TiNiCu2 (space group I4/mmm) | r²SCAN | volumetric mass density 7.94 g/cm³ | energy relative to competing phases 50 meV per atom | cohesive energy of the solid 4.46 eV atom⁻¹ | Fermi-level density of states 0.65 per eV per atom
IrPd2Ag (space group No. 166) | r²SCAN | volumetric mass density 14.05 g/cm³ | energy relative to competing phases 109 meV per atom | cohesive energy of the solid 4.48 eV atom⁻¹ | Fermi-level density of states 0.96 per eV per atom
Pd4CdSi3 (space group No. 31) | r²SCAN | volumetric mass density 8.28 g/cm³ | energy relative to competing phases 92 meV per atom | cohesive energy of the solid 4.36 eV atom⁻¹ | Fermi-level density of states 0.23 per eV per atom
Cr3Al2Ge4 (space group C2) | r²SCAN | volumetric mass density 6.59 g/cm³ | energy relative to competing phases 137 meV per atom | cohesive energy of the solid 3.65 eV atom⁻¹ | Fermi-level density of states 0.18 per eV per atom
Cs3AsTe4 (space group Pnma) | r2SCAN+rVV10 | volumetric mass density 4.54 g/cm³ | energy relative to competing phases 39 meV per atom | cohesive energy of the solid 2.73 eV atom⁻¹
Cs2PaUO6 (space group No. 225) | r²SCAN | volumetric mass density 8.06 g/cm³ | energy relative to competing phases 0 meV per atom | cohesive energy of the solid 6.23 eV atom⁻¹
Zn2SnGeP4 (space group No. 82) | r²SCAN | volumetric mass density 4.36 g/cm³ | energy relative to competing phases 7 meV per atom | cohesive energy of the solid 3.23 eV atom⁻¹
MgAuZn2 (space group No. 216) | r²SCAN | volumetric mass density 9.18 g/cm³ | energy relative to competing phases 77 meV per atom | cohesive energy of the solid 2.26 eV atom⁻¹ | Fermi-level density of states 0.24 per eV per atom
BaAg8 (space group No. 127) | r²SCAN | volumetric mass density 8.22 g/cm³ | cohesive energy of the solid 2.82 eV atom⁻¹ | Fermi-level density of states 0.377 per eV per atom
TlSe-type In0.5Ga0.5Se | r²SCAN | volumetric mass density 5.45 g/cm³ | energy relative to competing phases 100 meV per atom | cohesive energy of the solid 3.16 eV atom⁻¹
SnC2 (space group No. 205) | PBEsol | volumetric mass density 6.11 g/cm³ | energy relative to competing phases 1057 meV per atom | Fermi-level density of states 0.24 per eV per atom
Ba2LaMoO6 (space group C2/m) | r2SCAN+U | volumetric mass density 6.29 g/cm³ | energy relative to competing phases 16 meV per atom